DFT results

transition-state theory on optB88-vdW//r²SCAN+rVV10 (no better than guessing on published processes) run on a-Si3N4 [4.3 NH2 + 4.3 NH per nm²] in comparison with a-SiO2 [4.1 OH per nm²], initial uptake of MoCl5 after the inhibitor trimethoxy(propyl)silane (100 Pa; a full layer wherever it stays), at 10 Pa precursor (remark: r2SCAN+rVV10 missed its lab check on sticking probabilities; first steps on ideal surfaces, not a film's selectivity; one patch of a glass that a learned potential made; the slab has a lower form; this approach missed its lab check on selectivity; uptake on Si3N4 may be too high; uptake on SiO2 may be too low) finished: difference in log10 uptake rate between Si3N4 and SiO2 (250 °C, first minus second) = 21.3, difference in log10 uptake rate between Si3N4 and SiO2 (400 °C, first minus second) = 17.5, difference in log10 uptake rate between Si3N4 and SiO2 (550 °C, first minus second) = 0.5